compound & symmetry & theory & surface energy [J/m²] \\
\hline
(110)-oriented thortveitite-type calcium pyroarsenate surface & C2/m & r2SCAN & 0.66 \\